Computed values

At the r2SCAN+rVV10 level, amorphous Al14.8Sn14.8In7.4O63 (remark: a learned potential made the glass) shows a dens. of 5.50 g cm⁻³.